Calculated properties

Sc6BiO12 (R-3, #148) / r²SCAN / density: 4.98 g/cm³ / energy above competing phases: 73 meV/atom / cohesive energy: 6.33 eV/atom / states at Fermi level: 0.38 per eV per atom
Zr3InN (Cmcm) / r²SCAN / bulk modulus: 134 GPa